DFT results

C2CdN2Se2 (space group P21/c) | r2SCAN+D3(BJ) | mean electron effective mass: 0.98 m_e
Nb3Ni2Si3Ge (space group Cm) | DFT-PBEsol | volume: 14.0 Å³/atom
ZrTi2PtSi4 (space group Pm) | DFT (r2SCAN) | lattice constant a: 4.904 Å | lattice constant b: 3.694 Å | lattice constant c: 7.096 Å | density: 6.387 g/cm³ | mean distance to the nearest neighbour: 2.466 Å | β of the conventional cell: 90.36 °
CuAgZnBr4 (space group P1), ordered P1 structure with 67% unlike-atom pairs | GW (G0W0 from r2SCAN) | calculated band gap: 2.55 eV
C14H8Se2 (space group P21/c), (100) plane strained biaxially by +1% | optB86b-vdW | calculated band gap: 2.35 eV
C22H12N2O2S (space group P-1), under 4 GPa | rVV10 (remark: doubtful) | mean electron effective mass: 3.94 m_e
NiIr2Si2 (space group P-3m1), cell parameters taken from RuIr2Si2 | hybrid DFT (HSE06) | density of states within about 0.2 eV of the Fermi level: 0.437 states/eV per atom
wolframite-type ScTaO4, +2.4% strain applied along the [010] axis | evGW0@r2SCAN | calculated band gap: 6.35 eV